DFT results

an O vacancy with added H near the interface of amorphous HfO2 on amorphous In3GaZn2O8, 0.5 Å into the amorphous In3GaZn2O8 from interface 1
functional: HSE
remark: one site in one model; a metastable level; the passivant doesn't stay bonded at the defect; this method missed its lab check
+3/+2 CTL referenced to the VBM of amorphous In₃GaZn₂O₈: 2.24 eV
+2/+1 CTL referenced to the VBM of amorphous In₃GaZn₂O₈: 1.02 eV

a-InGaZnO₄ (cooling rate 270 K/ps), Ga atom (bonded to 4 O at 1.78 to 1.87 Å), undefected host, quenched structure no. 2
functional: r2SCAN with semicore states
remark: such values missed their lab check; a learned potential made the glass; the sign means little, as η is near 1
NQCC C_Q for Ga-71: -18.9 MHz

Ru (P6₃/mmc), substitutional Pt solute on the Ru site at the (0001) growth fault (I1)
functional: r²SCAN
remark: this method missed its lab check; the reference site may not be converged
Δγ per 1% of sites (dilute random solution estimate): -8.5 mJ/m²

gas-phase reaction GeH₂(SiH₃)⁻ → GeH(SiH₃)⁻ + H
functional: ωB97M-V//ωB97X-D3(BJ)
remark: not checked against measurements
energy change on dissociation at 0 K: 2.96 eV

Re (P6₃/mmc), Hf substituting for Re at the I2 intrinsic stacking fault on (0001)
functional: r²SCAN
Q_Bader(Hf), site nearest the fault plane: 1.57 e
nearest-neighbour distance of Hf at the site closest to the fault plane: 2.833 angstrom
Q_Bader(Hf), far from the fault: 1.55 e
shortest interatomic distance to Hf at a site far from the fault: 2.819 angstrom
relaxation volume Ω_rel in the bulk-like region distant from the fault: 6.2 Å³

LaF₃ (0001), top La atom (originally bonded to 9 F) carrying 2 CH3 (the surface has 2 F fewer), A = 1.33 nm² per surface cell
functional: r2SCAN+rVV10
Bader net atomic charge (NAC) of La: 2.28 e
total Bader charge on the ligands: -1.32 e
outward displacement of the La atom: 0.00 angstrom
minimum bond length of the La atom to the surface: 2.38 angstrom
number of surface bonds retained by the La atom: 7

one platinum atom incorporated on the silicon sublattice of NiSi at 5.0 Å below the Ni/Si-terminated (010) face, crystal axes b, a, c in order of increasing length
functional: BEEF-vdW on rescaled rev-vdW-DF2 geometries
remark: the same calculation in rev-vdW-DF2 missed its lab check on pure metals
ΔE_sub (Pt from Pt(s), Si to Si(s)): 1.41 eV

amorphous HfO₂ surface bearing 6.7 OH groups per nm², reaction O-H* + HfI4 → O-HfI3* + HI at a full inhibitor layer of acetylacetone (enol) (bound by Hacac + OH* → C5H7O2* + H2O; 3.3 per nm²), less one molecule per cell,, 1.19 nm² periodic slab, gas held at 10 Pa
functional: transition-state theory on ωB97M-V//r2SCAN+rVV10
remark: not checked against measurements; an unconfirmed saddle; one patch of a glass that a learned potential made; the separated products may be too high; with estimated vibrations
log10 of the net rate per site in s⁻¹ at 150 °C, ignoring competing reactions: -2.9
log10 of the net rate per site in s⁻¹ at 250 °C, ignoring competing reactions: 0.1
log10 of the net rate per site in s⁻¹ at 350 °C, ignoring competing reactions: 2.1

zinc-blende GaAs (F4̄3m), gallium vacancy (V_Ga), charge 0, spin 3/2, about C3v symmetry, nucleus: As with 4 Ga at 2.45 to 2.47 Å, 4.02 Å from the atom with the most spin, mean of 3 alike
functional: r2SCAN on HSE06 geometries
remark: the isotropic part lacks core polarization; in a test radical the isotropic part was over 25% off the all-electron value
isotropic hyperfine coupling to arsenic-75: 12.9 MHz
⁷⁵As anisotropic hyperfine constant b (A∥ = a + 2b): 5.61 MHz

α-cristobalite SiO₂(101) terminated by 4.9 non-geminal single silanol groups per nm², reaction Mg-O-H* + HfCl4 → Mg-O-HfCl3* + HCl (next cycle's ligand exchange; following O-H* + MgCp2 → O-Mg(C5H5)* + CpH and then O-Mg(C5H5)* + H2O → O-Mg(OH)* + CpH; the grafted Mg is bonded to two O and one OH of the surface), lateral cell area of 1.63 nm²
functional: transition-state theory on ωB97M-V//r2SCAN+rVV10
remark: r2SCAN+rVV10 missed its lab check on barriers; other bonds change too; the products lie above the transition state; the reference surface relaxed to a lower form
log10 k (s⁻¹) for barrier crossing from the adsorbed state, 100 °C: -12.9
log10 k (s⁻¹) for barrier crossing from the adsorbed state, 200 °C: -7.3
log10 k (s⁻¹) for barrier crossing from the adsorbed state, 300 °C: -3.7
log10 k (s⁻¹) for barrier crossing from the adsorbed state, 400 °C: -1.1

cleavage of the Si–H bond in SiH₃-H by aqueous HF, 3 extra explicit H2O, [etchant] = 1 M, associative pathway
functional: ωB97M-V/SMD//B3LYP-D4
remark: this method missed its lab check
relative electronic energy of the pre-reactive complex (separated reactants set to zero): -9.6 kJ mol⁻¹
electronic energy of the first transition state (Si–F bond formation with 2 hydrogen transfers) with respect to the isolated reactants: 37.4 kJ mol⁻¹
adduct-intermediate electronic energy measured from the reactants at infinite separation: 36.1 kJ mol⁻¹
Eel(TS2, Si–H breaking and H transfer) − Eel(separated reactants): 46.7 kJ mol⁻¹
electronic energy of the exit-channel complex relative to the separated-reactant asymptote: -69.9 kJ mol⁻¹

CoSi2, (113) surface, fluorite structure, unreconstructed, terrace ending in a whole Si-Co-Si layer, vicinal to (111), second lowest-energy edge termination in PBEsol at midway chemical potentials, whose least coordinated atom is Si with 5 neighbours, stoichiometric
functional: LDA on rescaled PBEsol geometries
remark: not checked against measurements
surface energy per unit area: 2.5 J m-2

bcc Mo(211) roughened by 0.75 monolayer of its own atoms on random lattice sites, mean of 2 samples, 146 Å² surface cell
functional: r²SCAN
remark: not checked against measurements
fraction of reflected electrons with conserved in-plane wavevector: 0.41
probability of electron reflection into another band: 0.40

sapphire (Al₂O₃), defect pair of a substitutional silicon impurity at the aluminum site and hydrogen at an interstitial site (Si_Al–Hᵢ), charge -1, spin 1/2, about C3 symmetry, nucleus: Al with 6 O at 1.88 to 1.96 Å, 3.1 Å from the atom with the most spin
functional: r2SCAN on HSE06 geometries
remark: the isotropic part lacks core polarization
isotropic hyperfine parameter a for ²⁷Al: -6.14 MHz
²⁷Al anisotropic hyperfine constant b (A∥ = a + 2b): 0.74 MHz

diamond cubic Si (Fd3̄m), platinum on a lattice site (Pt_Si), +1 charge state with 1 unpaired e⁻
functional: GGA-PBEsol
remark: rough, as its electronic state depends on the k-points
minimum principal value of the onsite force-constant tensor Φii of the platinum atom: 13.1 eV/Å²
Pt self-force constant in the principal direction of intermediate stiffness: 13.1 eV/Å²
on-site spring constant k_max of platinum in the direction of greatest stiffness: 14.9 eV/Å²

Ti(CH₃)Cl₃_ads → Ti(CH₂)Cl₃_ads + H_ads on silicon-terminated TiSi₂(111) with the C54 structure
functional: rev-vdW-DF2
length of the breaking C-H bond in the transition state: 1.56 angstrom
ν_imag of the transition state (magnitude, slab frozen): 1034 cm^-1
net adsorbate charge at the transition state from Bader analysis: -1.11 e
ZPE difference between transition state and initial state: -0.15 eV